First-principles data

With r2SCAN, we obtain for sodium in an interstitial site at the Si(001)/SiO2 interface, abrupt-interface model (incorporated dose: 1.69x10^14 at/cm2) (remark: energies inside the insulator are largely the cost of charging the slab; a lone dopant may differ; an idealized interface; this method failed its lab check) an energy of an interstitial in Si away from the interface, relative to the main interface site of 2.17 eV, a ΔE (interface interstitial minus main interface site) of 0.00 eV and an energy of the interstitial configuration in the interior of the SiO2 layer, measured from the primary interface site of 0.84 eV.
With HSE06, we obtain for Er3Si5(0001)/Si(111), F interstitial at the interface (incorporated dose: 1.3x10^14 at/cm2) (remark: an idealized interface; the same calculation in r2SCAN failed its lab check) an energy of an interstitial in Si away from the interface, relative to the main interface site of 3.49 eV, a ΔE (interface interstitial minus main interface site) of 0.00 eV and an energy of the interstitial configuration in the interior of the Er3Si5 layer, measured from the primary interface site of 1.12 eV.
Calculations on S_Si at the Ti5Si3(10-11)/Si(001) interface (incorporated dose: 1.69x10^14 at/cm2) with r2SCAN (remark: another sort of site lies lower; the contact is strongly strained; a lone dopant may differ; an idealized interface; this method failed its lab check) yield an energy on the substitutional site in the interior of Si relative to the main interface site of 2.33 eV, an energy at the substitutional site in the seventh Si atomic layer relative to the main interface site of 2.29 eV, a substitutional impurity energy in the third atomic plane of silicon, referenced to the principal interface site of 1.18 eV, a ΔE vs. main interface site (Si site, atomic layer 1 of Si) of 0.84 eV, an E(X_Si, interface) − E(X, main interface site) of 0.00 eV and a ΔE vs. main interface site (Si site, Ti5Si3 atomic layer 4) of 0.28 eV.
With HSE06, we obtain for a substitutional Sn impurity (Ge or Si site) at the Ge-on-Si(110) interface (incorporated dose: 1.59x10^14 at/cm2) an energy on the substitutional site in the interior of Si relative to the main interface site of 0.00 eV, a substitutional impurity energy in the third atomic plane of silicon, referenced to the principal interface site of 0.00 eV, a site energy when replacing a host atom in the second germanium atomic layer, with the main interface site taken as zero of 0.02 eV and an energy on the substitutional site in the interior of Ge relative to the main interface site of 0.03 eV.
With r2SCAN, we obtain for interfacial Ga_Si in the abrupt model of SiO2 on Si(110) (incorporated dose: 1.59x10^14 at/cm2) (remark: energies inside the insulator are largely the cost of charging the slab; an idealized interface; this method failed its lab check) an energy on the substitutional site in the interior of Si relative to the main interface site of 0.06 eV, an energy on the substitutional site in the fifth atomic layer of Si relative to the main interface site of 0.05 eV, a substitutional impurity energy in the third atomic plane of silicon, referenced to the principal interface site of 0.00 eV, a site energy when replacing a host atom in the second silicon atomic layer, with the main interface site taken as zero of 0.04 eV, a ΔE vs. main interface site (Si site, atomic layer 1 of Si) of 0.34 eV and a site energy when replacing silicon in the interior of SiO2, with the main interface site taken as zero of 4.52 eV.
With r2SCAN, we obtain for aluminum replacing gallium or indium at the interface of TiN(001) on In0.5Ga0.5As(001) (incorporated dose: 1.44x10^14 at/cm2) (remark: an idealized interface; this method failed its lab check on Si and Ge) a site energy when replacing indium in the interior of In0.5Ga0.5As, with the main interface site taken as zero of 0.15 eV, a site energy when replacing gallium in the interior of In0.5Ga0.5As, with the main interface site taken as zero of 0.10 eV, a ΔE (replacing Ga in In0.5Ga0.5As atomic layer 6, with respect to the main interface site) of 0.10 eV, a ΔE vs. main interface site (In site, In0.5Ga0.5As atomic layer 4) of 0.00 eV, a ΔE vs. main interface site (Ga site, In0.5Ga0.5As atomic layer 4) of 0.10 eV and an energy at the Ga site in the second atomic layer of In0.5Ga0.5As relative to the main interface site of 0.16 eV.
With r2SCAN, we obtain for fluorine on an interstitial interface site of a NiGe(001) film on Ge(001) (incorporated dose: 1.03x10^14 at/cm2) (remark: another sort of site lies lower; the contact is strongly strained; an idealized interface; this method failed its lab check) an energy of an interstitial in Ge away from the interface, relative to the main interface site of 1.62 eV, a ΔE (interface interstitial minus main interface site) of 0.00 eV, a site energy when replacing nickel in the interior of NiGe, with the main interface site taken as zero of 2.47 eV and an energy of the interstitial configuration in the interior of the NiGe layer, measured from the primary interface site of 2.63 eV.
With r2SCAN, we obtain for S in place of Si at the interface of GaP on Si(001) (1.69×10¹⁴ per cm²) an energy on the substitutional site in the interior of Si relative to the main interface site of 0.25 eV, an energy at the substitutional site in the seventh Si atomic layer relative to the main interface site of 0.25 eV, a substitutional impurity energy in the third atomic plane of silicon, referenced to the principal interface site of 0.38 eV and a site energy when replacing a host atom in the second silicon atomic layer, with the main interface site taken as zero of 0.00 eV.
With HSE06, we obtain for Co in place of Ti at the interface of C49-TiSi2(010) on Si(001) (1.69×10¹⁴ per cm²) (remark: another sort of site lies lower; the contact is strongly strained; a lone dopant may differ; an idealized interface; the same calculation in r2SCAN failed its lab check) a ΔE (interface interstitial minus main interface site) of 0.05 eV, a ΔE(X_Ti, layer 2 of C49-TiSi2), referenced to the main interface site of 0.00 eV and an E(X_Ti, bulk C49-TiSi2) − E(main interface site) of 1.68 eV.
With HSE06, we obtain for P_Si at the PtSi(110)/Si(111) interface (incorporated dose: 1.3x10^14 at/cm2) (remark: an idealized interface; the same calculation in r2SCAN failed its lab check) an energy on the substitutional site in the interior of Si relative to the main interface site of 0.61 eV, a substitutional impurity energy in the third atomic plane of silicon, referenced to the principal interface site of 0.30 eV, a ΔE vs. main interface site (Si site, atomic layer 1 of Si) of 0.00 eV, a ΔE (interface interstitial minus main interface site) of -0.11 eV and a site energy when replacing silicon in the interior of PtSi, with the main interface site taken as zero of 1.23 eV.
With r2SCAN, we obtain for an interstitial O atom at the Si0.5Ge0.5-on-Si(001) interface (incorporated dose: 1.69x10^14 at/cm2) (remark: the alloy is an ordered stand-in) an energy of an interstitial in Si away from the interface, relative to the main interface site of 0.09 eV, a ΔE (interface interstitial minus main interface site) of 0.00 eV and an energy of the interstitial configuration in the interior of the Si0.5Ge0.5 layer, measured from the primary interface site of -0.03 eV.
Calculations on fluorine in an interstitial site at the 4H-SiC(0001)/TiC(111) interface (incorporated dose: 3.05x10^14 at/cm2) with HSE06 (remark: a lone dopant may differ; an idealized interface; the same calculation in r2SCAN failed its lab check on Si and Ge) yield an energy difference between an interstitial deep in the 4H-SiC layer and the main interface site, E_interstitial − E_interface of 4.23 eV, a ΔE (interface interstitial minus main interface site) of 0.00 eV and an energy of the interstitial configuration in the interior of the TiC layer, measured from the primary interface site of 1.75 eV.
With r2SCAN, we obtain for Br_i at the Ge/Si(001) heterointerface (incorporated dose: 1.69x10^14 at/cm2) an energy of an interstitial in Si away from the interface, relative to the main interface site of 0.24 eV, a ΔE (interface interstitial minus main interface site) of 0.00 eV and an energy of an interstitial in Ge away from the interface, relative to the main interface site of 1.49 eV.
Calculations on Ga_Si at the ZrSi(001)/Si(111) interface (incorporated dose: 1.95x10^14 at/cm2) with r2SCAN (remark: the contact is strongly strained; an idealized interface; this method failed its lab check) yield an energy on the substitutional site in the interior of Si relative to the main interface site of 0.89 eV, an energy at the substitutional site in the sixth Si atomic layer relative to the main interface site of 0.83 eV, a substitutional impurity energy in the third atomic plane of silicon, referenced to the principal interface site of 0.46 eV, a site energy when replacing a host atom in the second silicon atomic layer, with the main interface site taken as zero of 0.00 eV, a ΔE vs. main interface site (Si site, atomic layer 1 of Si) of 0.17 eV and a site energy when replacing silicon in the interior of ZrSi, with the main interface site taken as zero of 0.64 eV.
With r2SCAN, we obtain for substitutional Al on Ge or Si sites at the Si/Si0.75Ge0.25(001) heterointerface (incorporated dose: 1.66x10^14 at/cm2) (remark: the alloy is an ordered stand-in) a site energy when replacing silicon in the interior of Si0.75Ge0.25, with the main interface site taken as zero of 0.00 eV, a site energy when replacing germanium in the interior of Si0.75Ge0.25, with the main interface site taken as zero of 0.03 eV, a ΔE (replacing Si in Si0.75Ge0.25 atomic layer 6, with respect to the main interface site) of -0.02 eV, an energy on the Si site in the third Si0.75Ge0.25 atomic layer relative to the main interface site of 0.00 eV, an energy on the Ge site in the third Si0.75Ge0.25 atomic layer relative to the main interface site of 0.04 eV and an energy at the Si site in the second atomic layer of Si0.75Ge0.25 relative to the main interface site of 0.01 eV.
Calculations on S segregated at the SiO2/Si(110) interface on the Si site, graded interface model (incorporated dose: 1.59x10^14 at/cm2) with r2SCAN (remark: another sort of site lies lower; energies inside the oxide are probably several eV too high; a lone dopant may differ; an idealized interface; this method failed its lab check) yield an energy on the substitutional site in the interior of Si relative to the main interface site of 1.27 eV, an energy of an interstitial in Si away from the interface, relative to the main interface site of 1.15 eV, an energy on the substitutional site in the fifth atomic layer of Si relative to the main interface site of 1.28 eV, a site energy when replacing a host atom in the second silicon atomic layer, with the main interface site taken as zero of 0.69 eV, a ΔE vs. main interface site (Si site, atomic layer 1 of Si) of 0.00 eV and an E(X_Si, interface) − E(X, main interface site) of 0.32 eV.